WC gives tetragonal Al5NiTaTi (P4/mmm, no. 123) (remark: doubtful: it includes the strain energy of another functional's geometry) a formation energy of -0.26 eV/atom.
HSE06 predicts that CsNbCl6 (R-3m) has a formation energy of -1.60 eV/atom.
LDA gives BeZn2Se2Te (P3m1) (remark: doubtful: it includes the strain energy of another functional's geometry) a formation energy of -0.58 eV/atom.
PBEsol predicts that tetragonal NbTl2CsS4 (I-42m, no. 121) has a formation energy of -0.84 eV/atom.
r²SCAN predicts that orthorhombic Ag2TlCsBr4 (I222, no. 23) has a formation energy of -1.04 eV/atom.
PET-OMat-S (machine-learned potential) gives cubic Tl3SbBr6 (Fm-3m, no. 225) a formation energy of -0.84 eV/atom.
r2SCAN+SOC predicts that Ga3AlBAs5 (R3m) has a formation energy of -0.29 eV/atom.
PBEsol gives Ba2CdB2O6 (R-3m) a formation energy of -2.54 eV/atom.
vdW-DF3-opt1 predicts that rhombohedral Bi2AlSe4 (R-3m, no. 166) has a formation energy of -0.41 eV/atom.
PBEsol gives Sc2Ir4SnGe (P4/nmm) a formation energy of -0.69 eV/atom.
r2SCAN+D3(BJ) gives BiIn2YTe6 (Cm) a formation energy of -0.64 eV/atom.
r²SCAN predicts that Ga5Al3P8 (R3m) has a formation energy of -0.60 eV/atom.
r²SCAN gives hexagonal Cd2Ti6P (P-62m, no. 189) a formation energy of -0.32 eV/atom.
PBEsol gives Ac2La4O8IBr (I4/mmm) a formation energy of -3.31 eV/atom.
HSE06 predicts that orthorhombic FeP4 (C2221, no. 20) has a formation energy of -0.26 eV/atom.
r²SCAN gives orthorhombic Zn8SSe2Te5 (Pmm2, no. 25) a formation energy of -0.66 eV/atom.
RPA@r2SCAN predicts that tetragonal NbSrPO2 (P4/mmm, no. 123) has a formation energy of -2.03 eV/atom.
r2SCAN+D3(BJ) gives tetragonal SnZnO3 (P4/mbm, no. 127) (remark: doubtful: it includes the strain energy of another functional's geometry) a formation energy of -1.48 eV/atom.
LDA predicts that Ir2CoAl3 (P4/mmm) (remark: doubtful: it includes the strain energy of another functional's geometry) has a formation energy of -0.84 eV/atom.
PBEsol gives orthorhombic SnPb2S3 (Pmmn, no. 59) a formation energy of -0.52 eV/atom.
mBEEF gives trigonal MoMgF6 (P-31c, no. 163) (remark: doubtful: it includes the strain energy of another functional's geometry) a formation energy of -3.09 eV/atom.
WC predicts that orthorhombic In2SSe2 (Immm, no. 71) has a formation energy of -0.48 eV/atom.
r²SCAN predicts that tetragonal CuEuSCl (P4/nmm, no. 129) (remark: doubtful: it includes the strain energy of another functional's geometry) has a formation energy of -1.54 eV/atom.
LDA gives monoclinic Ta3Ca2O8 (C2/m, no. 12) a formation energy of -3.23 eV/atom.
MS-B86bl gives tetragonal GaCuMg2Se4 (I-4, no. 82) a formation energy of -0.82 eV/atom.
PET-OMat-S (machine-learned potential) gives orthorhombic NiTa (Pnma, no. 62) a formation energy of -0.19 eV/atom.
PBEsol predicts that rhombohedral Ag2F3 (R-3c, no. 167) (started as R-3c) has a formation energy of -0.99 eV/atom.
PET-OMat-S (machine-learned potential) gives In4Al3NSb6 (R3m) a formation energy of 0.04 eV/atom.
PET-OMAD-S (machine-learned potential) predicts that rhombohedral Zn2Hg5Se3Te4 (R3m, no. 160) has a formation energy of -0.23 eV/atom.
HSE06 gives Sn3Zn2SeTe4 (R3m) (remark: doubtful: it includes the strain energy of another functional's geometry) a formation energy of -0.28 eV/atom.
r²SCAN predicts that rhombohedral WLi2NaF6 (R-3, no. 148) (remark: doubtful: a missing or small moment may come from starting with too little spin, or none) has a formation energy of -2.56 eV/atom.
Experiment gives LaNi4Al (P6/mmm) a formation enthalpy of -246.8 kJ/mol (298 K). r²SCAN gives LaNi4Al (Cmmm) a formation energy of -0.44 eV/atom.